Calculated properties

cotunnite-type Cl2Sn / r²SCAN+rVV10 with independent particles and HSE06's gap, where absorption reaches 1 per μm (remark: by direct transitions alone, 0.26 eV above the indirect gap) / absorption onset (α = 1 μm⁻¹) 4.16 eV
K4P3H7 (R3) / r²SCAN / ΔHf -0.31 eV/atom
hexagonal AsNaTe3Zn4 (P63mc) / the Wannier-Mott model (on r²SCAN's masses and permittivity) / effective Bohr radius of the Mott-Wannier exciton 54.5 Å / exciton binding energy Eb (Wannier–Mott model) 0.016 eV
hexagonal Cu3Ta2Ti2 (P6/mmm) / GGA-PBE / volume per atom 14.9 A^3/atom
hexagonal Pd2SbTe (P-6m2) / r²SCAN / D_calc 9.03 g/cm^3 / decomposition energy ΔEd (compound minus competing phases) 7 meV atom⁻¹ / atomization energy per atom 3.65 eV/atom / N(EF) 0.49 per eV per atom
trigonal N2SZr2 (P-3m1) / a calculation of effective masses (r²SCAN on HSE06's structure, without spin-orbit coupling) / minimum eigenvalue of the hole effective-mass tensor 0.41 mₑ / mh* along the heaviest direction 0.57 mₑ / energy separation between the highest and second-highest valence bands at the VBM k-point 1.01 eV / minimum CB to CB+1 separation ΔE_min around the CBM 1.87 eV / minimum splitting between the top two valence bands near the VBM 0.90 eV / larger of mean me* and mean mh* at the r²SCAN level 0.50 mₑ
trigonal Br4Pb3Ti2 (P-3m1) / r²SCAN, from the optical spectrum / Drude plasma frequency 4.22 eV
rhombohedral GeNO2Sc (R3m) / HSE / calculated direct gap Eg^dir 3.69 eV